Computed values

Formula & Space group & System & Theory & Largest spin moment on one atom [μB] \\
\hline
HfTi$_{2}$VS$_{8}$ & Pmmm, No. 47 & biaxial ε$_{∥}$ = +2%, (100) plane & r2SCAN meta-GGA & 1.254 \\